{"compound": "chemisorbed O on 1 ML of Pd on Ir-covered Ru(0001)", "method": "the mean of r2SCAN and BEEF-vdW", "adsorption energy of atomic oxygen at 1/4 monolayer coverage [eV]": -0.83, "ν(O–surface) at 1/4 ML coverage [1/cm]": 457, "ΔE_swap of the top two layers with O adsorbed [eV/atom]": 0.15}
{"compound": "oxygen adlayer on a Fe(110) slab at +3% strain with the second metal layer replaced by Co", "method": "HSE06 (VASP, free layers: 2, layers: 4)", "adsorption energy of atomic oxygen at 1/4 monolayer coverage [eV]": -3.89, "adsorbate-induced work function change at 1/4 ML [eV]": 0.12}